cubic BAs (space group F-43m), interstitial O / r²SCAN / r_min(O–B), charge state q = 0 1.37 Å